Crystal	Case	Theory	Remark	TS energy referenced to the separated reactants, neutral site and gas-phase HCl [eV]
an O vacancy near the interface of SiO2 on Si(001)	0.0 Å into the Si from interface 1, total charge 0, reaction: among the atoms of Si-Si + HCl, a step that breaks Si-Si and Cl-H and forms Si-H, Si-H and Si-Cl	RPBE	one path at one site in one model; a more direct path may be much lower; not checked against measurements	2.69